Computed values

* rock salt Al0.67Sc0.33N with B on 2.08% of the cation sites, stress-free, one quasi-random Al31Sc16BN48 cell: HSE06 on r2SCAN+rVV10 geometries (remark: the same calculation in r2SCAN+rVV10 missed its lab check) energy relative to the wurtzite phase 119.3 meV per formula unit